First-principles data

compound & space group & case & method & remark & result & measured \\
\hline
Zr3Ta2C5 (zirconium tantalum carbide) & C2/m, no. 12 & (100) surface plane, 14.0 Å film & AM05 & doubtful: it includes the strain energy of another functional's geometry & γ_surf 4.36 J m⁻² & - \\
HfNb3Mo2N6 (hafnium niobium molybdenum nitride) & P3m1, no. 156 & O_N (site 5 of 6), 16.7% O & r2SCAN-L & - & density of states within about 0.4 eV of the Fermi energy 0.432 states/eV per atom & - \\
intermetallic TiCo & Pnma, no. 62 & (100) surface plane, 13.0 Å film & HISS & - & density of states within about 0.2 eV of the Fermi energy 0.469 states/eV per atom & - \\
intermetallic Hf4CuZn & P4/mmm, no. 123 & - & vdW-DF-cx & - & density of states within about 0.4 eV of the Fermi energy 0.709 states/eV per atom & - \\
intermetallic Ta5Nb4Pt & P4/mmm, no. 123 & - & r2SCAN+SOC & - & density of states within about 0.2 eV of the Fermi energy 1.048 states/eV per atom & - \\
B8 aluminum arsenide & - & - & OFR2 & - & density of states within about 0.4 eV of the Fermi energy 0.223 states/eV per atom & - \\
nickel chloride & P63mc, no. 186 & 2D form, 3 layers & GW (G₀W₀@r2SCAN) & - & computed band-gap energy 5.07 eV & bulk NiCl2 (phase not stated): band gap = 4.7 eV (charge-transfer gap) \\
NaGaAs (sodium gallium arsenide) & C2/m, no. 12 & V_Na⁰, 36-atom cell & DFT (PBEsol) & doubtful & M_tot per cell 0.369 Bohr magnetons; largest on-site spin moment 0.016 Bohr magnetons & - \\
intermetallic CaMg5Ga2 & Immm, no. 71 & - & SevenNet-0 (machine-learned potential) & doubtful: it relaxed to a cell whose proportions differ from the given one's by over 8% & cell volume per atom 23.3 Å3/atom & - \\
B4P3Sb & I-42m & - & GFN1-xTB (tight binding) & - & orientationally averaged effective hole mass (harmonic average) 0.220 m_e & - \\
CsCl-type BeCu & - & (110) surface plane, 9.4 Å film & TM & - & density of states within about 0.2 eV of the Fermi energy 0.266 states/eV per atom & - \\
NaLi3S4 (sodium lithium sulfide) & C222, no. 21 & - & r2SCAN meta-GGA & - & effective mass of electrons 0.69 m_e & - \\
HfNbNiSi2 & C2/m & - & r2SCAN+rVV10 & - & cell volume per atom 14.7 Å3/atom & - \\
La4GeAs2 & I-42d, no. 122 & Sb_As, 1 in 8 & DFT-LDA & doubtful: it includes the strain energy of another functional's geometry & substitution energy E_sub 0.60 eV & - \\
intermetallic ScZrRuAg & P4mm, no. 99 & - & HSEsol+SOC & - & density of states within about 0.2 eV of the Fermi energy 0.624 states/eV per atom; mean magnitude of the group velocity on the Fermi surface 4.011 10⁵ m/s & - \\
LaAg3Sb2 (lanthanum silver antimonide) & P-3m1, no. 164 & - & PET-OMat-S (machine-learned potential) & - & elastic modulus C11 118.0 GPa; elastic modulus C12 53.63 GPa; elastic modulus C13 37.83 GPa; elastic modulus C33 85.49 GPa; elastic modulus C44 7.38 GPa & - \\